Calculated properties

Crystal & Symmetry & Case & Functional & Remark & Result \\
\hline
BST 50/50 (BaSrTi2O6) & No. 225 & uniaxial strain ∥ [001]: -3% & rigid-ion Morse (force field) & - & energy relative to the unstrained cell 5.801 meV/atom; uniaxial stress, positive in tension -5.120 GPa \\
ideal β-cristobalite silicon(IV) oxide & - & biaxially strained by -1% in the (111) plane & non-SCC DFTB (tight binding) & - & energy relative to the unstrained cell 3.016 meV/atom; mean in-plane stress, positive in tension -2.994 GPa \\
HfSe2 & P21/c & +2% biaxial strain in the (100) plane, other dimensions held & DFT-PBE & - & energy relative to the unstrained cell 9.430 meV/atom; mean in-plane stress, positive in tension 3.074 GPa \\
CoAu2Ag & No. 12 & uniaxial strain ∥ [100]: +1.6% & EAM (force field) & - & energy relative to the unstrained cell 1.515 meV/atom; uniaxial stress, positive in tension 1.909 GPa \\
In3GaO6 & No. 146 & biaxially strained by -2.4% in the (0001) plane & MACE-MPA-0 (machine-learned potential) & - & energy relative to the unstrained cell 14.47 meV/atom; mean in-plane stress, positive in tension -7.981 GPa \\
Ga5As4Sb & No. 160 & uniaxial strain ∥ [0001]: -2.4% & DFT-PBEsol & - & energy relative to the unstrained cell 5.447 meV/atom; uniaxial stress, positive in tension -2.908 GPa \\
InGaP2 & No. 156 & (0001) biaxial strain, ε_∥ = -4.5%, ε_⊥ = 0 & GFN1-xTB (tight binding) & - & energy relative to the unstrained cell 55.53 meV/atom; mean in-plane stress, positive in tension -9.071 GPa \\
PbSnSe2 & No. 166 & uniaxial [11-20] strain of +3.6%, laterally clamped & PET-OMat-S (machine-learned potential) & - & energy relative to the unstrained cell 8.101 meV/atom; uniaxial stress, positive in tension 2.427 GPa \\
elemental iron (Fe) & No. 139 & uniaxial [100] strain of +1.6%, laterally clamped & MEAM (force field) & doubtful & energy relative to the unstrained cell 2.310 meV/atom; uniaxial stress, positive in tension 3.822 GPa \\
δ-gallium monoselenide & No. 186 & biaxially strained by -1.2% in the (0001) plane & CHGNet 0.3.0+D3(BJ) (machine-learned potential) & - & energy relative to the unstrained cell 1.377 meV/atom; mean in-plane stress, positive in tension -0.834 GPa \\
HgZnS2 & P3m1 & -2.4% biaxial strain in the (0001) plane & DFT (LDA) & - & energy relative to the unstrained cell 8.209 meV/atom; mean in-plane stress, positive in tension -2.582 GPa \\
hexagonal gadolinium sesquioxide & - & uniaxial strain ∥ [1-100]: -1.5% & rigid-ion Morse (force field) & - & energy relative to the unstrained cell -1.234 meV/atom; uniaxial stress, positive in tension 1.549 GPa \\